First-principles data

According to r²SCAN+U, Ba3CoMn2O9 in C2/m has an electrons per atom (filled shells, O 2p) of 5.1 and a band centre from the valence band top (filled shells, O 2p) of -2.32 eV.
At the r2SCAN level, TiMn3Cu2S8 in No. 166 shows an electrons per atom (filled shells, Cu 3d) of 9.6, a band centre from the Fermi level (filled shells, Cu 3d) of -2.56 eV, an electrons per atom (filled shells, Mn 3d) of 5.2, a band centre from the Fermi level (filled shells, Mn 3d) of -3.72 eV, an electrons per atom (filled shells, Ti 3d) of 2.6 and a band centre from the Fermi level (filled shells, Ti 3d) of -3.39 eV.
At the r²SCAN+rVV10 level, C12H12F6N4Si in No. 2 shows an electrons per atom (filled shells, Si 3p) of 0.6, a band centre from the valence band top (filled shells, Si 3p) of -5.36 eV, an electrons per atom (filled shells, C 2p) of 2.7, a band centre from the valence band top (filled shells, C 2p) of -4.80 eV, an electrons per atom (filled shells, N 2p) of 3.2 and a band centre from the valence band top (filled shells, N 2p) of -6.06 eV.
According to r2SCAN, SnPbMg2K4 in No. 38 has an electrons per atom (filled shells, Sn 5s) of 1.7, a band centre from the valence band top (filled shells, Sn 5s) of -6.54 eV, an electrons per atom (filled shells, Sn 5p) of 4.1 and a band centre from the valence band top (filled shells, Sn 5p) of -0.91 eV.
According to r2SCAN, Y2NiPt3Ga4 in P-4m2 has an electrons per atom (filled shells, Ga 4s) of 1.2, a band centre from the Fermi level (filled shells, Ga 4s) of -7.08 eV, an electrons per atom (filled shells, Ga 4p) of 2.3 and a band centre from the Fermi level (filled shells, Ga 4p) of -3.47 eV.
According to r²SCAN+rVV10, CsHgAsS3 in P21/c has an electrons per atom (filled shells, Cs 5p) of 6.0, a band centre from the valence band top (filled shells, Cs 5p) of -7.64 eV, an electrons per atom (filled shells, Hg 5d) of 9.9, a band centre from the valence band top (filled shells, Hg 5d) of -6.17 eV, an electrons per atom (filled shells, As 4s) of 1.7 and a band centre from the valence band top (filled shells, As 4s) of -10.33 eV.
According to r2SCAN, CuZrSi in No. 62 has an electrons per atom (filled shells, Zr 4d) of 3.2, a band centre from the Fermi level (filled shells, Zr 4d) of -2.33 eV, an electrons per atom (filled shells, Cu 3d) of 9.6, a band centre from the Fermi level (filled shells, Cu 3d) of -3.89 eV, an electrons per atom (filled shells, Si 3p) of 3.3 and a band centre from the Fermi level (filled shells, Si 3p) of -3.38 eV.
At the r2SCAN level, Pt3Y in No. 194 shows an electrons per atom (filled shells, Y 4d) of 2.2, a band centre from the Fermi level (filled shells, Y 4d) of -3.13 eV, an electrons per atom (filled shells, Pt 5d) of 9.0 and a band centre from the Fermi level (filled shells, Pt 5d) of -2.99 eV.
At the r²SCAN+rVV10 level, C17H15ClO3S in P-1 shows an electrons per atom (filled shells, C 2p) of 2.8, a band centre from the valence band top (filled shells, C 2p) of -4.72 eV, an electrons per atom (filled shells, H 1s) of 0.7, a band centre from the valence band top (filled shells, H 1s) of -5.21 eV, an electrons per atom (filled shells, O 2p) of 4.6 and a band centre from the valence band top (filled shells, O 2p) of -4.07 eV.
According to r2SCAN, Pt6YGe in No. 123 has an electrons per atom (filled shells, Y 4d) of 2.2, a band centre from the Fermi level (filled shells, Y 4d) of -3.58 eV, an electrons per atom (filled shells, Pt 5d) of 9.0, a band centre from the Fermi level (filled shells, Pt 5d) of -3.35 eV, an electrons per atom (filled shells, Ge 4s) of 1.6 and a band centre from the Fermi level (filled shells, Ge 4s) of -8.98 eV.
At the r2SCAN level, GaIn2F5 in No. 123 shows an electrons per atom (filled shells, In 5s) of 1.8, a band centre from the valence band top (filled shells, In 5s) of -1.27 eV, an electrons per atom (filled shells, In 5p) of 0.4, a band centre from the valence band top (filled shells, In 5p) of -3.73 eV, an electrons per atom (filled shells, Ga 4s) of 0.4 and a band centre from the valence band top (filled shells, Ga 4s) of -7.31 eV.
At the r2SCAN level, In2Pd3Sb2 in No. 14 shows an electrons per atom (filled shells, Pd 4d) of 9.3, a band centre from the Fermi level (filled shells, Pd 4d) of -3.44 eV, an electrons per atom (filled shells, In 5s) of 1.3, a band centre from the Fermi level (filled shells, In 5s) of -5.23 eV, an electrons per atom (filled shells, In 5p) of 1.8 and a band centre from the Fermi level (filled shells, In 5p) of -3.07 eV.